MACE-MPA-0 (machine-learned potential) run on ordered Ga0.4Sc0.6N (space group R3m) finished: bulk modulus = 119 GPa
PET-OMat-S (machine-learned potential) run on As1 B5 N2 P2 (space group R3m) finished: bulk modulus = 181 GPa
PET-MAD-S 1.6 (machine-learned potential) run on Nb1 O5 W1 (space group Amm2) finished: bulk modulus = 193 GPa
SevenNet-0 (machine-learned potential) run on Ge2 Mo3 Si1 Ta3 (space group P-62m) finished: bulk modulus = 178 GPa
rigid-ion Morse (force field) run on ordered Sn0.75Si0.25O2 (space group Immm) finished: bulk modulus = 226 GPa
PET-OMat-S (machine-learned potential) run on Ba1 Cu1 Sc1 Te3 (space group P2_1/m) finished: bulk modulus = 35 GPa
MEAM (force field) run on MnFeCo2Ni8 (space group Fmm2) finished: bulk modulus = 189 GPa
DFT-PBEsol run on Au1 Cr1 Zr2 (space group Fm-3m) finished: bulk modulus = 155 GPa